First-principles data

monoclinic HfO2 [P21/c], Lu on Hf's site next to Nb on Hf's site, charge -1, spin 1/2, about C1 symmetry, nucleus: Nb with 7 O at 2.00 to 2.27 Å, part of the defect and with the most spin by r2SCAN on HSE06 geometries (remark: transition-metal guests' couplings missed their lab check; much of the isotropic part may be the PAW potential's error; the PAW potential put a test molecule's isotropic part far off; the orbital term is left out, and may be large; in a test radical the isotropic part was over 25% off the all-electron value) → isotropic ⁹³Nb hyperfine coupling a -269 MHz